Computed values

We ran HSE06 on r2SCAN geometries on an O atom (of a hydroxyl; neighbours Zn at 1.96 Å (which has 4 O), Ga at 2.11 Å (5 O), Zn at 2.27 Å (5 O); H at 0.974 Å; 0.97 Å from the defect) at interstitial H (charge -1; as a hydroxyl; nearest metals Zn at 2.4 Å, Zn at 2.5 Å, Ga at 2.6 Å, Ga at 2.8 Å and Zn at 3.0 Å) in amorphous Ga-Zn-O with Ga:Zn = 1:1 (remark: such values missed their lab check; a learned potential made the glass; metals trap two of the electrons; includes a lasting rearrangement of the glass) and found that its C_Q (e²qQ/h) of ¹⁷O is -5.91 MHz and its quadrupolar asymmetry is 0.18.
We ran DFT-r2SCAN on an O atom (bonded to 3 Ga; 3.51 Å from the defect) at an O vacancy (charge 0; the missing O was bonded to 1 In and 2 Ga; nearest metals Ga at 1.4 Å, In at 1.7 Å, Ga at 2.6 Å, Ga at 3.5 Å and Ga at 3.5 Å) in amorphous In-Ga-O with In:Ga = 1:5 (remark: such values missed their lab check; a learned potential made the glass; includes a lasting rearrangement of the glass) and found that its C_Q (e²qQ/h) of ¹⁷O is 5.39 MHz and its quadrupolar asymmetry is 0.19.
We ran DFT-r2SCAN on an O atom (bonded to 4 In; 3.15 Å from the defect) at an O vacancy (charge 0; the missing O was bonded to 3 In; nearest metals In at 1.7 Å, In at 2.1 Å, In at 3.4 Å, In at 3.6 Å and In at 3.8 Å) in amorphous In-Zn-O with In:Zn = 2:1 (remark: such values missed their lab check; a learned potential made the glass; it may ionize in a larger cell) and found that its C_Q (e²qQ/h) of ¹⁷O is 3.26 MHz and its quadrupolar asymmetry is 0.62.
We ran LAK on r2SCAN geometries on an O atom (bonded to 1 In, 2 Ga and 1 Zn at 1.97 to 2.23 Å) in In-Ga-Zn oxide (amorphous, 1:4:1 metal atomic ratio) (sample 3, generated by quenching, no defect introduced) (remark: such values missed their lab check; a learned potential made the glass) and found that its C_Q (e²qQ/h) of ¹⁷O is 1.67 MHz.